DFT results

With r²SCAN+rVV10, we obtain for MgTe5Y4 (I4/m, #87) a DOS(EF) (with SOC) of 0.49 per eV per atom.

Calculations on C12H11FeNO5S (P-1) with r²SCAN+rVV10 yield an energy above hull (E_hull) of 250 meV/atom, an energy of cohesion of 5.02 eV/atom and a ρ_calc of 1.79 g/cc.

Calculations on Cr3MoV4 (Pmmm, #47) with r²SCAN yield an elastic constant C11 of 302 GPa, an elastic constant C12 of 76.4 GPa, an elastic constant C13 of 57.1 GPa, an elastic constant C22 of 225 GPa, an elastic constant C23 of 113 GPa and an elastic constant C33 of 200 GPa.

Calculations on Al2Au4CuLa (R-3m, #166) with r²SCAN yield a CIELAB lightness L* of 86, a CIE a* of -2, a colour coordinate b* of 14 and a C* value in CIELAB color space of 14.

Calculations on C20H19NO4S (P1) with r²SCAN+rVV10 yield a shortest C–H bond length of 1.08 Å, a shortest C–O bond length of 1.21 Å, a shortest C–C distance of 1.38 Å, a shortest C–N bond length of 1.38 Å and a shortest C–S bond length of 1.80 Å.

Calculations on Ag3AlGe4Sr2 (P-4m2, #115) with r²SCAN yield a calculated band gap of 0.00 eV.

Calculations on Zr2MnRh (Fm-3m) with r²SCAN yield a reflectance trough wavelength of 410 nm and a reflectance at the dip of 40 %.

With r²SCAN, we obtain for Au4Ga3Sr2Zn (P-4m2, #115) a cell volume per atom of 21.3 Å³/atom.

With r²SCAN, we obtain for In3Ir2Sr4 (C2/m, #12) a plasma frequency of 2.82 eV, a root mean square (RMS) electron velocity on the Fermi surface of 3.99 ×10⁵ m/s, a ρλ of 26.7 ×10⁻¹⁶ Ω m², a minimum plasma frequency of 2.18 eV, a largest principal plasma frequency of 3.37 eV and a product of bulk resistivity and mean free path (ρ0λ) along the optimal axis of 18.8 ×10⁻¹⁶ Ω m².

Calculations on Nb6SnV (Pm-3, #200) with r²SCAN yield an imaginary part of the interband dielectric function at 0.5 eV of 112, an imaginary part of the interband dielectric function at 0.75 eV of 88, an imaginary part of the interband dielectric function at 1 eV of 67, an imaginary part of the interband dielectric function at 1.25 eV of 54, an imaginary part of the interband dielectric function at 1.5 eV of 41 and an imaginary part of the interband dielectric function at 2 eV of 28.

With r²SCAN, we obtain for BeLuPt2 (Cmcm, #63) a shortest Pt–Be bond length of 2.21 Å and a shortest Lu–Pt bond length of 2.92 Å.

Calculations on BiPu3Se8Tl3 (R-3m, #166) with r²SCAN+rVV10 yield a net spin moment of 0.00 μB per atom.

With r²SCAN, we obtain for CuGeY (P63/mmc, #194) (remark: metallic, and in good metals electrons carry most of the heat) an electronic thermal conductivity from the Wiedemann–Franz law at 300 K of 15 W/mK, a Pugh's ratio B/G of 1.61, a longitudinal speed of sound of 5.20 km s⁻¹, a sound velocity vT (shear mode) of 3.03 km s⁻¹, a mean sound velocity vm of 3.36 km s⁻¹, a characteristic Debye temperature Θ of 374 K and a minimum lattice thermal conductivity of 0.88 W/mK.

With r²SCAN, we obtain for AgHf2In3 (P4/mmm, #123) an imaginary part of the interband dielectric function at 0.5 eV of 41, an imaginary part of the interband dielectric function at 0.75 eV of 33, an imaginary part of the interband dielectric function at 1 eV of 24, an imaginary part of the interband dielectric function at 1.25 eV of 23, an imaginary part of the interband dielectric function at 1.5 eV of 25 and an imaginary part of the interband dielectric function at 2 eV of 24.

Calculations on CCoCrSi2Y2 (Cm, #8) with r²SCAN yield an avg. spin mag. moment per Cr (own + induced) of 1.44 Bohr magnetons and an avg. spin mag. moment per Co (own + induced) of 0.35 Bohr magnetons.

With r²SCAN, we obtain for Ge2Sb2TaZr (P4mm, #99) a ΔHf of -0.43 eV/atom.